Ge1 Li2 Mg1 S2 Se2 [#5] was studied in HSE (remark: doubtful: it includes the strain energy of another functional's geometry), where its formation energy equals -1.08 eV per atom. Within TM, Ag1 Hf1 O5 P1 [#15] is found to have a formation energy of -2.39 eV per atom. Within BLYP, Al1 Ga4 Ni6 Si1 [#139] (remark: doubtful: it includes the strain energy of another functional's geometry) is found to have a formation energy of -0.21 eV per atom. HgGa2PbBr4 [C2/m] was studied in r²SCAN, where its formation energy equals -0.73 eV per atom. As2 Ca1 Mg2 [#164] was studied in LDA (remark: doubtful: it includes the strain energy of another functional's geometry), where its formation energy equals -0.97 eV per atom. Within LDA, XeF2 [I4/mmm] is found to have a formation energy of -0.85 eV per atom. In the lab, it shows a formation enthalpy of -162.8 kJ/mol (solid, 298.15 K). Within PET-MAD-S 1.6 (machine-learned potential), Lu3C2 [P-3m1] is found to have a formation energy of -0.55 eV per atom. Within optB88-vdW, ordered Nb₀.₅Ta₀.₅Mo₂ [#35] (remark: doubtful: it includes the strain energy of another functional's geometry) is found to have a formation energy of -0.07 eV per atom. Within r²SCAN, Al1 La1 Sn1 [#129] is found to have a formation energy of -0.49 eV per atom. Within LDA, Nb3 S5 Te3 Zr1 [#156] (remark: doubtful: it includes the strain energy of another functional's geometry) is found to have a formation energy of -0.99 eV per atom. Within GGA-PBEsol, Mg8NiRh3 [C2/m] is found to have a formation energy of -0.30 eV per atom. Within LDA, LaAlSe2 [P21/m] (remark: doubtful: it includes the strain energy of another functional's geometry) is found to have a formation energy of -1.35 eV per atom. Within HSE, B2 Hf1 W1 [#38] (remark: doubtful: it includes the strain energy of another functional's geometry) is found to have a formation energy of -0.71 eV per atom. Within GGA-PBEsol, Cu2CdTiS2Se2 [C2] is found to have a formation energy of -0.63 eV per atom. Within GGA-PBEsol, C4 Mo1 Ta1 V2 [#160] is found to have a formation energy of -0.39 eV per atom. Within HSE, Hf3 Ru4 Si1 [#229] (remark: doubtful: it includes the strain energy of another functional's geometry) is found to have a formation energy of -1.01 eV per atom. Within PET-MAD-S 1.6 (machine-learned potential), In1 Lu2 Se1 [#166] is found to have a formation energy of -1.12 eV per atom. Al6As5N [P31m] was studied in LAK (remark: doubtful: it includes the strain energy of another functional's geometry), where its formation energy equals -0.62 eV per atom. Hf1 N2 Zn1 [#122] was studied in RPA@r2SCAN, where its formation energy equals -0.98 eV per atom. Au2 Si2 Y1 [#139] was studied in r2SCAN+rVV10, where its formation energy equals -0.61 eV per atom. Co2AlGe2 [P-3m1] was studied in vdW-DF2, where its formation energy equals -0.13 eV per atom. Within AM05, Mo5 Nb3 [#38] is found to have a formation energy of -0.09 eV per atom. Within HSE, Al1 In1 Ti1 Y1 [#99] (remark: not the ground state) is found to have a formation energy of -0.37 eV per atom. Within r2SCAN-L, In1 Rh1 Ru1 Ti1 [#216] is found to have a formation energy of -0.60 eV per atom. Within LDA, Cu2SiTe3 [Cmc21] (remark: doubtful: it includes the strain energy of another functional's geometry) is found to have a formation energy of -0.03 eV per atom. LiAu2Sn [Fm-3m] was studied in vdW-DF-cx, where its formation energy equals -0.36 eV per atom. Ag1 Li1 Se4 Si1 Zn1 [#82] was studied in HSE, where its formation energy equals -0.72 eV per atom. Al1 Ta1 W6 [#123] was studied in mBEEF, where its formation energy equals 0.04 eV per atom. Within HSE, Cu1 Pd3 W2 [#25] is found to have a formation energy of 0.05 eV per atom. Al1 As3 Ga3 Sb1 [#38] was studied in LDA, where its formation energy equals -0.25 eV per atom. ZrRu3C [Pm-3m] was studied in r²SCAN, where its formation energy equals -0.40 eV per atom. Within r2SCAN+rVV10, Hf1 S7 Se1 Sn3 [#156] is found to have a formation energy of -0.89 eV per atom.